Simulation summary

formula  symmetry  case  method  remark  result
monolayer SnSe2 supported by a polar CuBiP2Se6 monolayer  -  √3×√3 on 1×1, 30° twist, polar layer lattice-matched by strain, its polarization P directed toward SnSe2, contact at its Cu-side surface  r2SCAN+rVV10  not checked against measurements  valence band maximum relative to the vacuum above (at 0.50 of the way from Γ to M in the supercell's folded zone) -5.869 eV; share of the VBM partial charge density in layer 1 from the bottom 98 %; share of the VBM partial charge density in layer 2 from the bottom 2 %; conduction band minimum at M of the folded supercell zone, referenced to the vacuum above -5.211 eV; contribution of layer 1 from the bottom to the conduction band minimum 6 %; contribution of layer 2 from the bottom to the conduction band minimum 94 %
GaN  -  F atom occupying a N lattice site adjacent to a F atom occupying a N lattice site (FN–FN), charge +1, spin 1/2, about C1 symmetry, nucleus: Ga with 3 N at 1.97 to 1.99 Å and 1 Ga at 2.51 Å, 3.13 Å from the atom with the most spin  r2SCAN on HSE06 geometries  this charge is never the stable one  spin density integrated over the atom's Voronoi cell 0.042 electrons
gas-phase silylation NbCp(CO)4 + SiH4 → Nb(SiH3)(CO)4 + CpH  -  -  ωB97M-V//ωB97X-D3(BJ)  not checked against measurements; an atom bridges the metal and another atom in the product  molar reaction enthalpy ΔrH at T = 298 K 263.6 kJ mol⁻¹; ΔG_rxn (100 °C, 1 bar) 248.8 kJ mol⁻¹; ΔG_rxn (200 °C, 1 bar) 244.4 kJ mol⁻¹; ΔG_rxn (300 °C, 1 bar) 240.0 kJ mol⁻¹; ΔG_rxn (400 °C, 1 bar) 235.5 kJ mol⁻¹
In-Ga-O in the amorphous phase (In:Ga at. ratio 1:2)  -  O atom (bonded to 4 Ga; 3.16 Å from the defect) at an O vacancy (charge 0; the missing O was bonded to 1 In and 2 Ga; nearest metals In at 1.6 Å, Ga at 1.7 Å, Ga at 2.4 Å, Ga at 3.2 Å and Ga at 3.7 Å)  LAK on r2SCAN geometries  such values missed their lab check; a learned potential made the glass; the sign means little, as η is near 1  ¹⁷O quadrupole coupling C_Q (eQV_zz/h) -2.54 MHz
GeCl(OCH3)3 + CH3OH → Ge(OCH3)4 + HCl (gas-phase protonolysis)  -  -  transition-state theory with Eckart tunneling on ωB97M-V//ωB97X-D3(BJ)  this method missed its lab check on rates  log10 of the per-collision reaction probability at 100 °C in the high-pressure limit -12.9; log10 of the per-collision reaction probability at 200 °C in the high-pressure limit -11.4; log10 of the per-collision reaction probability at 300 °C in the high-pressure limit -10.4; log10 of the per-collision reaction probability at 400 °C in the high-pressure limit -9.6
tetragonal (P42/nmc) Hf0.5Zr0.5O2 with Ba on 6.25% of the cation sites and W on 6.25% of the cation sites  -  stress-free, one quasi-random Hf14Zr14Ba2W2O64 cell  DFT-LDA  not checked against measurements; the tetragonal cell is distorted, and is tetragonal only on average  short lattice constant of the pseudocubic cell 5.082 angstrom; intermediate-length cell edge in the pseudocubic setting 5.107 angstrom; largest of the three pseudocubic cell lengths 5.149 angstrom
alpha-Al2O3  R-3c  N on O's site next to Zn on Al's site, charge +1, spin 1/2, about C1 symmetry, nucleus: O with 3 Al at 1.83 to 1.94 Å and 1 Zn at 2.01 Å, 2.99 Å from the atom with the most spin  hybrid DFT (HSE06)  this charge is never the stable one  a_iso(¹⁷O) -8.57 MHz; anisotropic ¹⁷O hyperfine coupling constant b (A∥ = a + 2b) -4.69 MHz; oxygen-17 quadrupole coupling constant (QCC) 1.97 MHz; electric field gradient asymmetry parameter 0.62; spin density integrated over the atom's Voronoi cell 0.025 electrons; PAW-sphere s spin population of the atom 0.001 electrons
RhAl  Pm-3m  dissolved Cu, rich limits set by the pure elements or spontaneous vacancies, ignoring other compounds  DFT (r2SCAN)  this method missed its lab check; this route is in doubt  Q (V_Rh mechanism, equilibrium, Rh-rich, from the most stable site) 7.88 eV; Al-rich equilibrium activation enthalpy of diffusion via V_Rh, with its most stable site as the zero of energy 3.47 eV
N-for-O substitution in amorphous Ga-Zn oxide with 1 Ga to every 2 Zn  -  at an O site with original Ga–O bonds of 1.89 and 1.95 Å and Zn–O bonds of 2.09 and 2.15 Å, EF at the CBM, referenced to ½N2 and ½O2  HISS  a learned potential made the glass; not checked against measurements, and a related check on crystals missed; a single hole may be bound too weakly; one site in one model; may include the glass's own relaxation  formation energy at charge 0 4.49 eV
Ir(111)-(2×2)-O (θ = 1/4, fcc sites)  -  Cl atom (bonded to Al, and to Ir of the surface) of intact adsorbed AlMeCl2, surface coverage 0.98 nm⁻²  r2SCAN+rVV10  at best metastable, as a reacted form is lower  r(Cl-Al) 2.30 angstrom; adsorbate–substrate bond distance d(Cl–Ir) 2.43 angstrom; vertical distance above the highest heavy atom of the adsorbate-free surface 1.2 angstrom
the reaction SiH3CH3* → CH3* + SiH3* on Si-terminated Mo3Si(110) precovered with 8.9 Cl per nm²  -  1.35 nm² cell  RPBE//rev-vdW-DF2  the layer rearranges into a higher form than its reference, and a lower one may exist; it binds differently on the clean surface  change in apparent activation energy relative to the clean surface, both measured from the gas phase 4.20 eV
GaP  -  Pt atom occupying a Ga lattice site (PtGa), M_tot = 1 μ_B at q = -2, M_tot = 0 μ_B at q = -3  hybrid DFT (HSE06)  such barriers missed their lab check, and real ones can be far lower  classical electron trapping barrier from configuration-coordinate potential energy curves, defect charge -2 before capture 0.00 eV; Marcus electron-capture barrier, q = -2 0.00 eV
amorphous In-Ga oxide (In:Ga = 3:1)  -  Ga atom (bonded to 4 O; 3.87 Å from the defect) at interstitial H (charge -1; as H on metal; nearest metals Ga at 1.7 Å, In at 2.0 Å, Ga at 2.6 Å, In at 3.6 Å and Ga at 3.7 Å)  HSE06 on r2SCAN geometries  such values missed their lab check; a learned potential made the glass; usually not the lowest form at this charge  C_Q(⁷¹Ga) 10.7 MHz
MgZnO2  Pmc21  interstitial Au, an ordered alloy, with the pure elements as reservoirs  hybrid DFT (HSE06)  a lower state may be missing; not checked against measurements  q minimizing the formation energy E_f(q) at EF = Eg/2 above the VBM 1 e; formation energy at the VBM for charge state +2 1.70 eV
fourth transition state in the aqueous cleavage of the Si-O bond of SiF3-OTi(OH)3 (a cluster model of a silicate of Ti) by HF  -  3 further explicit waters, etchant at 1 mol/L, associative path; at this point: H transfer  B3LYP-D4/C-PCM  -  Si–O(leaving group) distance 1.855 angstrom; magnitude of the imaginary wavenumber 528 cm^-1
reaction Ru(cyclo[CH2CHCHCHCHCH])* → Ru* + cyclo[CH2CHCHCHCHCH]* on Ru(10-15) precovered with 11.8 O per nm²  -  slab area 1.35 × 10⁻¹⁴ cm² per cell  rev-vdW-DF2  this method missed its lab check on clean surfaces' barriers; the layer rearranges into a higher form than its reference, and a lower one may exist; the barrier may be too high, as the path starts above the reactants' lowest state; the search may have missed a lower arrangement of the layer; a lower path may have been missed; only an estimate, as no saddle converged  activation energy from the adsorbed reactant 1.62 eV